Simulation summary

According to HSE06@PBE, the (110) surface plane of cesium mercury oxide Cs2HgO2 (space group I4/mmm) (6.4 Å thick film) has a calculated smallest direct gap of 3.542 eV.
According to HSE06 hybrid DFT, an atomically thin sheet of NbSe2Br2 (space group P-1) (1-layer-thick film) has a calculated smallest direct gap of 2.023 eV.
Experimentally, bulk LiF (NaCl structure, Fm-3m) has a band gap of 13.6 eV. According to PBE+D3(BJ), lithium fluoride(110) (space group Fm-3m) (4.3 Å thick film) has a calculated smallest direct gap of 5.664 eV.
At the HSE06 hybrid DFT level, In4AlP3Sb2 (space group Cm) shows a calculated smallest direct gap of 0.601 eV.